DFT results

Ta2WTiC4 (space group #119) by r²SCAN+SOC → calculated electronic band gap 0.00 eV
FePd2O6 (space group #162), isolated sheet, 3-layer stack by LDA+U → calculated electronic band gap 0.00 eV
Fe2CoPt5Ni4 (space group P1) by HSE06 → calculated electronic band gap 0.00 eV
AgCu5 (space group #38) by HISS → calculated electronic band gap 0.00 eV
PuOsB4 (space group #65), (0 1 0) surface, 9.4 Å thick film by PBEsol+SOC (remark: not the ground state) → calculated electronic band gap 0.00 eV
ordered In0.2Ga0.8Sb (space group #82), (1 0 0) surface, 4.9 Å thick film by PBEsol → calculated electronic band gap 0.00 eV
Ti2FeAl3 (space group #194), (10-10) surface, 8.7 Å thick film by r2SCAN → calculated electronic band gap 0.00 eV
ZnAlInSiN4 (space group #82) by HSE06 → calculated electronic band gap 3.48 eV
CdGePAs (space group #9), (0 1 0) surface, 4.1 Å thick film by GLLB-SC → calculated electronic band gap 2.03 eV
CdMgZnS3 (space group #6) by HSE06 → calculated electronic band gap 3.03 eV
TiIrAu (space group C2/m), (100) surface, 8.7 Å film by optB88-vdW → calculated electronic band gap 0.00 eV
CaSnTeO6 (space group #149) by GW (G₀W₀@HSE06) → calculated electronic band gap 5.69 eV
Cs2ThIBr5 (space group #107) by HSE06 → calculated electronic band gap 4.86 eV
YAuSi, (001) film, about 12 Å thick (on the ordered crystal's own axes), with Gd for the outermost Y by HSE06 → calculated electronic band gap 0.00 eV
Hf2ZrS4Se2 (space group Cm) by rVV10 → calculated electronic band gap 0.73 eV
CrZn7Ir (space group #44) by MGGAC → calculated electronic band gap 0.00 eV
TiNiAs (space group #62) by PBEsol → calculated electronic band gap 0.00 eV
Sr2MoWO6 (space group C2/m) by MS1 (remark: doubtful) → calculated electronic band gap 0.00 eV
Co5CuGa4 (space group #123), (1 1 0) surface, 4.0 Å thick film by r2SCAN → calculated electronic band gap 0.00 eV
InGa5PAs5 (space group #8) by PBEsol → calculated electronic band gap 0.38 eV
wurtzite InBi, (11-20) surface, 9.5 Å thick film by HSE06 → calculated electronic band gap 0.82 eV
Mg2Ga (space group #194), (0001) surface, 7.2 Å thick film by WC → calculated electronic band gap 0.00 eV
KInS (space group Cmcm), (001) surface, 12.0 Å film by TM → calculated electronic band gap 0.96 eV
half-Heusler ZrPdGe (space group #216), (1 1 0) surface, 4.3 Å thick film by mTASK → calculated electronic band gap 0.63 eV
Si-I, (3 1 1) surface, 6.6 Å film with H-terminated surfaces by r2SCAN → calculated electronic band gap 2.05 eV [experimental value: bulk Si (diamond, Fd-3m): band gap = 1.14 eV]
W5Mo7 (space group C2/m), (100) surface, 20.0 Å film by HSE12 → calculated electronic band gap 0.00 eV
SrRh2As2 (space group #139), (1 0 1) surface, 19.1 Å thick film by HSE06 → calculated electronic band gap 0.00 eV
TiNb, (110) surface slab, around 10 angstroms thick, outermost niobium swapped out for gallium by HSE12s → calculated electronic band gap 0.00 eV
Tl3InSc4O8 (space group Pm) by HSE06 → calculated electronic band gap 2.53 eV
Cs2Te3 (space group Immm) by TASK → calculated electronic band gap 1.25 eV
BiInO3 (space group #62) by HSE06 → calculated electronic band gap 3.65 eV
Zr2CoGe2 (space group #12), (0 1 0) surface, 3.9 Å thick film by PBEsol → calculated electronic band gap 0.00 eV